Compound	Symmetry	Theory	Calculated Eg [eV]
K3BiSe3	#198	HSE06	2.87
MgTi2FeIr2Al2	P-4m2	r2SCAN	0.00
α-KMo2O2(PO4)(P2O7)	-	HSE06	3.04
Rb3AlO3	C2/m	GW (G0W0 from r2SCAN)	5.43
Sc2CuAu	P4/mmm	r2SCAN	0.00
Cu(HSO4)2	#14	HSE06	4.14
Zr5N6	#12	r2SCAN	0.00
Li3UNp2S6	#12	HSE06	0.74